DFT results

| Crystal | Symmetry | Case | experimental value | Method | Remark | Result |
|---|---|---|---|---|---|---|
| NaNbN2 | R-3m | - | - | SCAN | - | directionally averaged hole effective mass (harmonic mean) 0.310 m0 |
| ordered Cd₀.₅Zn₀.₅F₂ | - | two-dimensional (2D) nanosheet | - | HSE06@PBE | - | calculated bandgap 6.36 eV |
| HgSbSe₂ | R3̄m | - | - | SevenNet-0 (machine-learned potential) | - | modulus of rigidity (Hill average) 10.15 GPa; modulus of elasticity (Hill average) 28.54 GPa; elastic stiffness constant C11 70.62 GPa; elastic stiffness constant C12 44.32 GPa; elastic stiffness constant C13 40.44 GPa; elastic stiffness constant C33 62.03 GPa |
| ordered In₀.₄Ga₀.₆N | R3m | -3.6% biaxial strain in the (0001) plane, other dimensions held | - | PBEsol | - | mean nearest-neighbor separation 1.954 Å; shortest Ga–neighbor distance in the first coordination shell 1.883 Å; longest center-to-vertex distance in the Ga coordination polyhedron 1.950 Å |
| ordered Mo₀.₇₅W₀.₂₅Te₂ | Imm2 | - | - | PBE0 | - | calculated minimum direct energy gap 2.037 eV |
| YGe₂SbTe₅ | P3m1 | - | - | HSE06 | - | calculated minimum direct energy gap 0.807 eV |
| MoSe2 | - | sheet | - | PBE | - | E_vac − E_CBM 3.86 eV |
| Zn₂CdMgO₄ | Amm2 | - | - | PBEsol | - | longest center-to-vertex distance in the Mg coordination polyhedron 2.020 Å |
| B2 PtMn | Pm-3m | at 10 GPa | - | LAK | - | total magnetic moment per atom 2.31 μB/atom |
| rock-salt ZnO | Fm3̄m | - | ZnO (P63mc): band gap 3.3 eV (298 K) | GW (G₀W₀@PBE) | - | calculated bandgap 2.16 eV |
| Al₃GaB₂As₆ | Cm | - | - | PBE | - | lattice parameter a 14.36 Å; lattice parameter b 3.794 Å; lattice parameter c 9.173 Å; density 4.280 g cm⁻³; mean nearest-neighbor separation 2.259 Å; conventional unit cell angle β 105.1 ° |
| CrO₃ | Ama2 | -3.6% biaxial strain in the (001) plane, other dimensions held | unstrained CrO3 (Ama2): optical gap 2.0 eV (crystalline) | HSE06 | - | calculated bandgap 3.22 eV |
| TiNbO4 | Pmma | -2.25% uniaxial strain along [010] | - | r2SCAN | doubtful: the average over energy may be far from the value at the Fermi level itself, and can even change the other way | density of states N(E) averaged over approximately E_F ± 0.4 eV 0.604 states/eV per atom |
| BiIn | R3̄m | - | - | PBEsol | - | density 9.461 g cm⁻³; mean nearest-neighbor separation 3.397 Å; lattice parameter a 3.454 Å; lattice parameter c 16.50 Å; minimum Bi–neighbor distance d_min 3.397 Å |
| ZnCd₅S₂Se₄ | P3m1 | - | - | PBEsol | - | volume 26.1 Å³/atom |
| MoB2 | P63/mmc | - | - | rev-vdW-DF2 | - | density of states N(E) averaged over approximately E_F ± 0.2 eV 0.217 states/eV per atom |
| Al₃PAs₂ | I4̄m2 | - | - | GW (G₀W₀@PBE) | - | calculated bandgap 2.13 eV |
| WO₃ | Pm3̄m | -3% uniaxial strain along [110] | WO3 (P21/c): band gap 2.6 eV (n-type) | WC | - | calculated bandgap 0.53 eV |
| InScYN₃ | P3m1 | -3% uniaxial strain along [0001] | - | r2SCAN | - | directionally averaged hole effective mass (harmonic mean) 0.615 m0 |
| ordered Sc₀.₅Al₀.₅N | P3m1 | - | - | PBEsol | without LO-TO splitting | highest phonon wavenumber at q = 0 (without LO–TO splitting) 662 cm-1 |
| Mo2Se3Te | Imm2 | - | - | vdW-DF2 | doubtful: it includes the strain energy of another functional's geometry | ΔH_f -0.31 eV/atom |
| zinc-blende Sn₀.₅Ge₀.₅ | - | - | - | RPBE | - | compression modulus 42 GPa |
| NbHf₅N₆ | C2/m | -1% uniaxial strain along [100] | - | PBEsol | - | longest center-to-vertex distance in the N coordination polyhedron 2.279 Å; mean transverse normal strain 0.268 % |
| NbW₃S₈ | P6̄m2 | +1.5% biaxial strain in the (0001) plane | - | r2SCAN+rVV10 | doubtful | density of states N(E) averaged over approximately E_F ± 0.4 eV 0.182 states/eV per atom |